1. diamond cubic Si [Fd-3m, No. 227], Au-Li pair (Au_Si–Li_i), charge -1, spin 1/2, about C1 symmetry, nucleus: Si with 4 Si at 2.35 to 2.37 Å, 5.88 Å from the atom with the most spin: DFT-HSE06 (remark: the isotropic part lacks core polarization) smallest-magnitude principal value of the ²⁹Si hyperfine tensor -18.5 MHz, median-magnitude eigenvalue of A(²⁹Si) -19.5 MHz, largest-magnitude principal value of the ²⁹Si hyperfine tensor -29.7 MHz